Calculated properties

DFT-r2SCAN predicts that Au5Cu5In2 (C2/m) has a Fermi-level density of states g(EF) in the presence of SOC of 0.28 per eV per atom.

DFT-r2SCAN predicts that PaIrPO (P4/nmm) has a Fermi-level density of states g(EF) in the presence of SOC of 0.56 per eV per atom.

DFT-r2SCAN gives Ti4Fe3Ir (P4/mmm) a Fermi-level density of states g(EF) in the presence of SOC of 0.46 per eV per atom and a spin-orbit-corrected cohesive energy E_coh of 5.28 eV/atom.

DFT-r2SCAN predicts that HfPdPt (I4mm) has a Fermi-level density of states g(EF) in the presence of SOC of 0.54 per eV per atom.

DFT-r2SCAN gives SrPdPtGe2 (P4/nmm) a Fermi-level density of states g(EF) in the presence of SOC of 0.43 per eV per atom.

DFT-r2SCAN predicts that Au3GeV12 (Pmmm) has a Fermi-level density of states g(EF) in the presence of SOC of 0.90 per eV per atom.

r²SCAN+rVV10 predicts that AuSn3Te4 (R3m) has a Fermi-level density of states g(EF) in the presence of SOC of 0.37 per eV per atom.

DFT-r2SCAN predicts that Au2Cu3Pd3 (Pmmm) has a Fermi-level density of states g(EF) in the presence of SOC of 0.37 per eV per atom.

r²SCAN+rVV10 gives Bi2CeNi (P4/nmm) a Fermi-level density of states g(EF) in the presence of SOC of 0.73 per eV per atom.

DFT-r2SCAN predicts that Mo6Ta (I4/mmm) has a Fermi-level density of states g(EF) in the presence of SOC of 0.38 per eV per atom.

DFT-r2SCAN predicts that Ga3HfPt4Y2 (P-4m2) has a Fermi-level density of states g(EF) in the presence of SOC of 0.58 per eV per atom.

DFT-r2SCAN predicts that AuPt6V (P4/mmm) has a Fermi-level density of states g(EF) in the presence of SOC of 1.06 per eV per atom.

DFT-r2SCAN gives HfZnZr2 (P4/mmm) a Fermi-level density of states g(EF) in the presence of SOC of 1.02 per eV per atom and a spin-orbit-corrected cohesive energy E_coh of 4.81 eV/atom.

r²SCAN+rVV10 gives WMo2Te2S4 (P3m1) a Fermi-level density of states g(EF) in the presence of SOC of 0.07 per eV per atom.

r²SCAN+rVV10 gives BaHfAs2 (P63/mmc) a Fermi-level density of states g(EF) in the presence of SOC of 0.15 per eV per atom.

DFT-r2SCAN predicts that Al3C3Ta4W2 (C2/c) has a Fermi-level density of states g(EF) in the presence of SOC of 0.30 per eV per atom and a spin-orbit-corrected cohesive energy E_coh of 6.97 eV/atom.